We ran rSCAN on RbTl3Ga4Se4Te4 (space group C222) (remark: doubtful: it includes the strain energy of another functional's geometry) and found that its energy of mixing ΔE_mix (reference states: TlGaSeTe and RbGaSeTe, both in space group Fmmm) is 1.655 meV atom⁻¹.
When a (111) slab of vacancy-ordered double perovskite Rb2SnBr6 (space group Fm-3m) (6.1 Å film) is calculated with PW91, the ionization potential (IP) is 6.32 eV.
We ran r2SCAN on Mg substituting for Al in ScAl2Ga3As6 (space group P31m) (1 in 6) (remark: doubtful: it includes the strain energy of another functional's geometry) and found that its substitution energy is 1.02 eV.
We ran PBE+D3(BJ) on SnGeBi4Te8 (space group Cm) and found that its mean interlayer d-spacing is 13.76 angstrom.
When In substituting for Ti (site 1 of 2) in HfZrTi2Se8 (space group Pmm2) (1 in 4) is calculated with SevenNet-0 (machine-learned potential) (remark: doubtful: it relaxed to a cell whose proportions differ from the given one's by over 8%), the substitution energy is 2.07 eV.
When the neutral Ge vacancy (VGe) (site 1 of 2) in tetragonal HfZrGe2O8 (space group I-4) (24-atom cell) is calculated with r2SCAN, the average displacement of first-nearest-neighbor atoms away from the defect site is 0.132 angstrom and the maximum displacement of a host atom from its unrelaxed position is 0.142 angstrom.
When Mo at the In position (MoIn) (site 1 of 3) in rhombohedral BiIn3O6 (space group R3) (1 in 9) is calculated with PBEsol, the substitution energy is 0.90 eV.
When hexagonal Ti6BGaSi (space group P-6) is calculated with PBEsol, the ΔHf is -0.59 eV per atom.
When BiSbSeTe2 (space group R3m) is calculated with PBE+D3(BJ), the lattice constant a is 4.239 angstrom, the length of lattice vector c is 29.40 angstrom, the theoretical density is 7.242 g cm⁻³, the average nearest-neighbor distance is 3.013 angstrom and the mean interlayer d-spacing is 9.799 angstrom.
We ran LDA on a (10-10) slab of wurtzite ZnSe (3.4 Å film) and found that its ionization potential (IP) is 5.81 eV. Measurements on ZnSe (F-43m) find an ionisation energy of 6.76 eV.
We ran r2SCAN+rVV10 on trigonal Sn3PtSe8 (space group P-3m1) and found that its ΔHf is -0.44 eV per atom.
We ran PBEsol on tetragonal LiBi (space group P4/mmm) and found that its mean Fermi velocity ⟨vF⟩ is 13.76 10⁵ m/s.
We ran r2SCAN on a neutral Mg vacancy in hcp Mg (space group P63/mmc) (36-atom cell) and found that its electronic density of states near the Fermi level (within about 0.4 eV) is 0.370 states/eV per atom.
When monoclinic ordered In0.5Ga0.5N (space group Pm) is calculated with PBE, the lattice constant a is 5.906 angstrom, the lattice parameter b is 3.393 angstrom, the length of lattice vector c is 11.06 angstrom, the theoretical density is 6.367 g cm⁻³, the average nearest-neighbor distance is 2.027 angstrom and the cell angle beta (conventional cell) is 90.13 degrees.
When a (11-20) slab of rhombohedral ZrTiC (space group R3m) (6.4 Å film) is calculated with PBEsol, the surface energy γ is 2.79 J/m^2.
We ran HSE06+D3(BJ)-ATM on a sheet of MoWS4 and found that its ionization potential (IP) is 6.23 eV.
When a two-dimensional crystal of Bi2InSbTe3Se3 is calculated with HSE06@PBE, the ionization potential (IP) is 5.71 eV.
When a (11-20) slab of rhombohedral In2CO (space group R3m) (5.5 Å film) is calculated with WC (remark: doubtful), the electronic density of states near the Fermi level (within about 0.2 eV) is 0.280 states/eV per atom.
We ran PBE on a (100) thin film of CaBGeP (about 8 Å thick (on the ordered crystal's own axes), with Zr for the outermost Ge) and found that its conduction band minimum below the vacuum level is 2.98 eV.
We ran PBEsol on a (001) slab of orthorhombic Sb2O3 (space group Pccn) (5.4 Å film) and found that its average nearest-neighbor distance is 1.991 angstrom, its slab thickness d between the centres of the outermost atoms is 4.749 angstrom and its shortest interatomic distance is 1.981 angstrom.
We ran PBEsol on a (10-10) slab of hexagonal LiAg (space group P6_3/mmc) (12.7 Å film) (remark: doubtful: it includes the strain energy of another functional's geometry) and found that its surface energy γ is 0.78 J/m^2.
When the (100) surface of Al5As2Sb3 (space group I-4m2) (8.5 Å film) is calculated with PBEsol, the ionization potential (IP) is 4.92 eV.
We ran LDA on the neutral Au vacancy (VAu) in tetragonal NaAuF4 (space group I4/mcm) (24-atom cell, from the pure elements) (remark: doubtful: it includes the strain energy of another functional's geometry) and found that its E_form is 5.12 eV.
We ran WC+SOC on a sheet of TaWS4 (space group Pmma) (2 layers) and found that its electronic density of states near the Fermi level (within about 0.2 eV) is 0.439 states/eV per atom.